Simulation summary

r2SCAN+D3(BJ) predicts that monoclinic Ge2 S2 Se8 Sn3 in Cm, No. 8 has a me* of 0.32 m_0. r2SCAN predicts that a (0001) slab of hexagonal Ca3 In1 N3 in P63/m, No. 176 (10.0-Å-thick slab) has an electron affinity of 2.94 eV. r2SCAN gives nitrogen on the sulfur site in triclinic ordered BaSe1.5S0.5 in P1, No. 1 (N doping level: 16.7%) a net μ_spin per cell of 1 μ_B and a maximum local spin moment of 0.573 μ_B. OFR2 predicts that tetragonal Au1 Y3 Zn2 in P4/mmm, No. 123 has an atomic volume of 22.1 A^3/atom. HSE06 gives lead on the germanium site in trigonal TaGe2 (tantalum digermanide) in P3212, No. 153 (1 out of 18) an energy of substitution of 1.98 eV. r2SCAN predicts that Co2NiAl3 in P3m1 (remark: doubtful) has a K0 of 139 GPa. SOGGA predicts that zinc on the palladium site in tetragonal Ag1 Ge2 Pd1 Sr1 in I-4m2, No. 119 (1 out of 5) has a D(E) averaged from about 0.4 eV below to about 0.4 eV above EF of 0.412 states/eV per atom. PET-OMat-S (machine-learned potential) gives RhNi4Cu4 in I4/mmm an elastic tensor component C44 of 106.2 GPa, a νH of 0.325, an aggregate compressional wave velocity VP of 5.329 km s⁻¹, an aggregate shear-wave velocity VS of 2.714 km s⁻¹ and a Debye temperature from elastic constants of 400.0 K. OFR2 gives Mg substituting for Ge in Hf3Ge2 in P4/mbm (1 in 12) (remark: doubtful: it includes the strain energy of another functional's geometry) an energy of substitution of 2.81 eV. HSE03 predicts that an ultrathin sheet of monoclinic Hf1 Pt1 S3 Se1 in Pm, No. 6 (layer count 1) (remark: doubtful) has an electron affinity of 5.04 eV. r2SCAN gives a neutral missing rhodium atom (5-fold site) in hexagonal Ge3 Rh6 Si1 Sr1 in P-6m2, No. 187 (supercell of 33 atoms) an average outward breathing displacement of the defect's nearest neighbours of -0.012 angstrom and a maximum host-atom displacement of 0.061 angstrom. PBEsol predicts that a neutral Fe-on-Ge antisite in Ti6FeGe2 in P-62m (27-atom cell) has an average outward breathing displacement of the defect's nearest neighbours of -0.068 angstrom and a maximum host-atom displacement of 0.124 angstrom. HSE06 gives monoclinic As4 Ga3 In2 Sb1 in Cm, No. 8 a theoretical largest energy gap near the Fermi level of 0.581 eV and a theoretical E_LUMO − E_HOMO of 0.581 eV. N12 gives iridium on the cobalt site in tetragonal Co1 Ni2 Zn1 in I4/mmm, No. 139 (1 out of 8) a D(E) averaged from about 0.4 eV below to about 0.4 eV above EF of 1.152 states/eV per atom, an electron spin polarization in an energy window around EF of -48.28 %, a net μ_spin per cell of 14.7 μ_B and a maximum local spin moment of 1.379 μ_B. PBEsol gives arsenic on the phosphorus site (site 4 of 4) in triclinic P4 Zr7 in P-1, No. 2 (1 out of 16) a D(E) averaged from about 0.4 eV below to about 0.4 eV above EF of 0.693 states/eV per atom. LDA predicts that a neutral missing hafnium atom in orthorhombic Hf1 O1 Zr2 in Pnna, No. 52 (vs. pure elements, 32 atoms/cell) (remark: doubtful: it includes the strain energy of another functional's geometry) has a formation energy of 3.26 eV. sX-LDA predicts that gold on the silver site (site 1 of 2) in tetragonal Ag2 As1 Cu1 S4 in I-4, No. 82 (1 out of 8) has a theoretical E_LUMO − E_HOMO of 1.221 eV. GW (G₀W₀@r2SCAN) gives a neutral missing nitrogen atom (next to 3 Si) in tetragonal ordered Ge0.5Si2.5N4 in I-4, No. 82 (supercell of 28 atoms) (remark: doubtful) a theoretical largest energy gap near the Fermi level of 1.342 eV. PBEsol gives a neutral Si vacancy in IrRhCuSi in F-43m (32-atom cell, from the pure elements) a formation energy of 4.10 eV. HSE06 gives a (110) slab of monoclinic Co2 Ni7 Pt2 in C2/m, No. 12 (9.7-Å-thick slab) a magnetic moment per atom of 1.03 Bohr magnetons per atom. HSE06 predicts that silver on the indium site in monoclinic indium niobate (Ag doping level: 25%) (remark: doubtful: the cells may differ in a second way, such as a distortion that only some of them made, so their differences needn't come from the stated change) has a theoretical largest energy gap near the Fermi level of 2.403 eV and a theoretical E_LUMO − E_HOMO of 1.613 eV. LDA predicts that monoclinic As6 Ga7 Sb1 in Cm, No. 8 has a theoretical E_LUMO − E_HOMO of 0.000 eV. PBEsol gives orthorhombic Cu1 Se3 Sr1 Y1 in Cmcm, No. 63 a formation enthalpy of -1.58 eV per atom. SCAN gives orthorhombic Ba1 O3 Sn2 in Cmcm, No. 63 a formation enthalpy of -2.01 eV per atom. r2SCAN gives aluminum on the nickel site in CuAl2-type Ta2Ni (1 out of 8) an energy of substitution of 0.38 eV. PBEsol gives a (110) slab of tetragonal Al2 Ca1 Zn2 in P4/nmm, No. 129 (8.3-Å-thick slab) (remark: doubtful) a D(E) averaged from about 0.2 eV below to about 0.2 eV above EF of 0.464 states/eV per atom. SevenNet-0 (machine-learned potential) predicts that a (101) slab of tetragonal Nb4 Pd1 Ta5 in P4/mmm, No. 123 (12.8-Å-thick slab) has a surface formation energy of 2.55 J/m2. PBEsol predicts that tungsten on the titanium site in D019 Ti3In in P63/mmc, No. 194 (1 out of 18) has a D(E) averaged from about 0.4 eV below to about 0.4 eV above EF of 1.207 states/eV per atom. HSE06 predicts that CaMg3O8 in R-3 has a theoretical density of 3.265 g/cm3, a mean nearest-neighbor separation of 1.690 angstrom, a lattice parameter a of 7.022 angstrom, a c of 8.609 angstrom, a Mg–neighbour distance averaged over the 6 closest atoms of 2.095 angstrom and a Ca–neighbour distance averaged over the 6 closest atoms of 2.336 angstrom. r2SCAN gives a (10-10) slab of hexagonal Ge1 Zr2 in P-62m, No. 189 (19.2-Å-thick slab) a D(E) averaged from about 0.2 eV below to about 0.2 eV above EF of 0.723 states/eV per atom. HSE06 gives iron on the indium site in tetragonal B1 In2 P3 in I-4m2, No. 119 (1 out of 10) (remark: doubtful) a net μ_spin per cell of 1 μ_B. HSEsol gives trigonal S1 Se7 Sn3 Ti1 in P3m1, No. 156 a theoretical largest energy gap near the Fermi level of 0.706 eV and a theoretical E_LUMO − E_HOMO of 0.706 eV.